Calculated properties

r2SCAN+rVV10 run on C18H15ClN4O2 in P-1, No. 2 finished: splitting of the top two valence bands = 0.16 eV
r2SCAN run on RhPdPt6 in P4/mmm, No. 123 finished: enthalpy of formation = -0.03 eV atom⁻¹
HSE06 run on Cs2YbBr2F2 in I4/mmm, No. 139 finished: calculated band gap = 2.91 eV
r2SCAN+SOC run on Sc2TiTe4 in C2/m, No. 12 finished: local orbital moment on Ti with [−0.36 0.35 1] as the spin quantisation axis = -0.010 μ_B, local orbital moment on Ti with [0.51 −0.30 1] as the spin quantisation axis = -0.031 μ_B